First-principles data

## alpha-aluminum(III) oxide, Si_Al–Vac_Al, 0 charge state, S = 1, near-C1 symmetry
HSE06 results
net spin on all the Al atoms: -0.03 electrons
net spin on all the O atoms: 2.03 electrons
net spin on all the Si atoms: 0.00 electrons

## wurtzite AlN (P63mc), Si on Al's site, charge 0, spin 1/2, about Cs symmetry
HSE06 results
remark: this charge is never the stable one
net spin on all the Al atoms: 0.39 electrons
net spin on all the N atoms: 0.38 electrons
net spin on all the Si atoms: 0.23 electrons